formula  space group  case  method  remark  result
alpha-Al2O3  R-3c, no. 167  F-for-O substitution complexed with a Zn-for-Al substitution, q = -1, S = 1/2, approximately C1 symmetry  HSE  this charge is never the stable one  sum of Al atomic spin populations 0.27 electrons; sum of F atomic spin populations 0.15 electrons; sum of O atomic spin populations 0.35 electrons; sum of Zn atomic spin populations 0.22 electrons
SiMe3(NMe2) adsorbed on AlN(10-10), with one OH on each top Al and one H on each top N  -  1.08 intact molecules per nm²  HSE06-D3//r²SCAN+rVV10  not checked against measurements; the surface is metastable, as it has a lower form  adsorption energy (negative if bound) -0.78 eV
zircon-type HfSiO4  -  Al-for-Si substitution complexed with a P-for-Si substitution, charge -1, spin 1/2, about C1 symmetry, nucleus: O with 1 P at 1.68 Å and 2 Hf at 2.12 to 2.20 Å, 1.68 Å from the atom with the most spin  HSE  this charge is never the stable one  ¹⁷O HFC principal value A_ii (lowest in magnitude) -115 MHz; ¹⁷O HFC principal value A_ii (second largest in magnitude) -117 MHz; ¹⁷O principal hyperfine coupling constant (largest in magnitude) -199 MHz; core contribution to the ¹⁷O Fermi contact term 20.6 MHz
2H-WS2 (space group P63/mmc) with Se replacing 2.08% of the S atoms (7.7×10²⁰ cm⁻³)  -  layered bulk, neutral dopants in a periodic supercell, undoped r2SCAN+rVV10 lattice parameters, without SOC  TASK on r²SCAN+rVV10 geometries  not checked against measurements  free-carrier-to-dopant ratio n_free/N_dop (carriers in host bands) 0.00
In-Ga-Zn oxide (amorphous, 3:2:1 metal atomic ratio)  -  O atom (neighbours Ga at 1.80 Å (which has 4 O), Ga at 1.89 Å (3 O), Zn at 1.94 Å (4 O); 3.0 Å from the defect) at an O vacancy (charge 0; the missing O was bonded to 1 In, 1 Ga and 1 Zn; nearest metals Zn at 1.5 Å, Ga at 1.7 Å, In at 2.5 Å, In at 3.1 Å and Ga at 3.4 Å)  r²SCAN with half a core hole  such values missed their lab check; a learned potential made the glass  shift in the O K-edge absorption threshold with respect to the same atom without the defect -0.52 eV; change in oxygen K-edge X-ray absorption centroid energy from that of the same atom without the defect -0.02 eV
OsSc3C4  Immm, no. 71  -  r²SCAN + spin-orbit coupling  not checked against measurements; the lattice has imaginary phonons at 295 K in one or more functionals  ballistic-limit conductance per cross-sectional area, current crossing the (111) plane 0.437 ×10¹⁵ S/m²; orientation-averaged ballistic conductance per unit area 0.402 ×10¹⁵ S/m²
Si(100)-(2×1) surface with all dimers doubly occupied by F (one per dimer atom)  -  one impact of a neutral 50 eV Ar atom, incident at 75° from the normal, on a line that passes 0.63 Å from F 1.5 Å above the top and 1.83 Å from F 1.5 Å above the top, slab at 0 K  RPBE on r²SCAN geometries  not checked against measurements; an atom too slow to escape was removed all the same; one trajectory, not a mean  lasting change in total energy on going from the undisturbed target and free incident particle to the relaxed target plus any departed particles at rest 8.10 eV
β-Si3N4(0001) with 6.0 NH2 and 6.0 NH per nm²  -  C atom (in C4H13N2Si; bonded to 3 H and C; one of 2 alike) of the adsorbed product of the step N-SiH2(NEt2)* + NH2 → N-SiH(NH2)(NEt2)* + H (earlier: SiH2(NEt2)2 binds at N-H and loses NEt2 as HNEt2), coverage 0.67 per nm²  r²SCAN+rVV10  the product may have lower forms  internuclear distance of the carbon-hydrogen bond 1.09 Å; carbon–carbon bond length 1.53 Å; z coordinate relative to the highest non-hydrogen atom of the slab without adsorbate 3.7 Å